monoclinic CdMg₂Te₄Zn (space group Cm) | evGW0@r2SCAN | theoretical band gap: 2.87 eV
tetragonal Hf₃N₅Ti₂ (space group I4/mmm) | HISS | theoretical band gap: 0.00 eV
C₅Hf₃NbV, thin film exposing the (010) face, ca. 9 Å thick, in the ordered crystal's own setting, outermost Nb sites occupied by W | HSE06 | theoretical band gap: 0.00 eV
cubic AuInPdY (space group F4̄3m), (110) facet, 7.2-Å-thick slab | r2SCAN | theoretical band gap: 0.00 eV
tetragonal CuTiZr (space group I4mm), (110) facet, 8.6-Å-thick slab | HSE06 | theoretical band gap: 0.00 eV
tetragonal MgSiTe₄Tl₂ (space group I4̄2m), (100) facet, 16.7-Å-thick slab | HISS | theoretical band gap: 1.44 eV
SrLaAuGe (space group F-43m), (110) surface, 10.6 Å film | r2SCAN (remark: doubtful: the gap is so narrow that the bands may be crossed or inverted) | theoretical band gap: 0.14 eV
hexagonal Al₃Cu₂NiZr₃ (space group P6̄2m), (101̄0) facet, 22.5-Å-thick slab | HSE06 | theoretical band gap: 0.00 eV
trigonal F₆Na₂Th (space group P3̄1m), (112̄0) facet, 5.6-Å-thick slab | HSE06 | theoretical band gap: 8.03 eV
orthorhombic NbSe₅ (space group Cmcm) | LDA | theoretical band gap: 0.00 eV
pyrite-type FeTe₂, (001) facet, 12.4-Å-thick slab | r2SCAN+rVV10 | theoretical band gap: 0.44 eV [lab value: bulk FeTe2 (Pnnm): band gap = 0.92 eV (thermal gap)]
tetragonal NiTi₂Zn₅ (space group I4/mmm), (100) facet, 7.7-Å-thick slab | PBEsol | theoretical band gap: 0.00 eV
orthorhombic Au₃In₄Sb₂ (space group Immm), (010) facet, 7.0-Å-thick slab | HSE06 | theoretical band gap: 0.00 eV
tetragonal Bi₄Ti (space group P4/mcc) | PBEsol | theoretical band gap: 0.00 eV
tetragonal HfS (space group I4₁md), (110) facet, 13.1-Å-thick slab | PBEsol | theoretical band gap: 0.00 eV
MgTiN2 (space group Pnma) | HSE06 | theoretical band gap: 1.67 eV